[r²SCAN+rVV10] amorphous Al2O3 with 7.2 OH per nm², surface Al atom (bonded to 4 O, and to O of the adsorbate; 1.1 Å below the adsorbate-free surface's top heavy atom) beside intact adsorbed Hf(MeCp)2Me(OMe), coverage 0.45 per nm² (remark: one small patch, and a learned potential made the glass; the surface is metastable, as it has a lower form; a bond of the surface opens): shortest Al-O bond distance = 1.78 Å, length of the longest aluminum–oxygen bond = 1.96 Å, substrate–adsorbate bond distance d(Al–O) = 1.87 Å
[r2SCAN] interstitial O near the interface of SiO2 on Si0.5Ge0.5(001) strained to Si, 0.3 Å into the amorphous SiO2 from interface 1, bonded to 2 Si at charge 0, bonded to 2 Si at charge -2 (remark: one site in one model; one charge is only metastable; its rebonding leaves an atom further out short of a bond; the same calculation in HSE06 missed its lab check): trap energy E_T − E_V for the 0/-1 transition, with respect to the Si0.5Ge0.5 valence band = 2.93 eV, trap energy E_T − E_V for the 0/-2 transition, with respect to the Si0.5Ge0.5 valence band = 1.68 eV